First-principles data

Formula & Symmetry & Theory & Remark & Result \\
\hline
InSn$_{2}$Se$_{3}$ & Immm, no. 71 & r²SCAN+rVV10 & - & G 24.4 GPa; modulus of elasticity 64.1 GPa; Poisson ratio (ν) 0.31; crystal density 6.23 g/cm3; bulk modulus B 56.7 GPa; A^U 2.5 \\
Li$_{2}$Mn$_{3}$RhO$_{8}$ & C2/m, no. 12 & r²SCAN+U shifted to the HSE06 gap & - & refractive index n for 589 nm light polarised almost normal to the a–b plane 2.40; refractive index along the b axis at 589 nm 2.50; n (λ = 589 nm, E at 3° to a) 2.52 \\
Ca$_{2}$Pd$_{3}$CuSn$_{4}$ & P$\bar{4}$m2, no. 115 & r²SCAN & - & interband ε$_{2}$ at 3 eV 5.3; interband ε$_{2}$ at 5 eV 7.0 \\
Y$_{4}$Rh$_{2}$Pd & R$\bar{3}$m, no. 166 & r²SCAN & metallic, and in good metals electrons carry most of the heat & Pugh's ductility index (B/G) 2.69; longitudinal sound velocity v$_{L}$ 4.36 km/s; shear sound velocity 2.18 km/s; average sound velocity 2.44 km/s; Debye temperature 256 K; minimum lattice contribution to the thermal conductivity 0.60 W/mK \\